DFT results

HSE06 on r²SCAN geometries run on a-InGaZnO4 obtained at a quenching rate of 3 K ps⁻¹, Zn atom (bonded to 5 O; 2.87 Å from the defect) at interstitial H (charge -1; as H on metal; nearest metals In at 1.8 Å, Ga at 2.7 Å, Zn at 2.9 Å, Ga at 2.9 Å and In at 2.9 Å) (remark: such values missed their lab check; a learned potential made the glass; usually not the lowest form at this charge; includes a lasting rearrangement of the glass; the sign means little, as η is near 1) finished: ⁶⁷Zn C_Q = -18.6 MHz